* La₂O₃ (lanthanum(III) oxide) [R-3c, no. 167]: r²SCAN magnetization M 0.00 μB per atom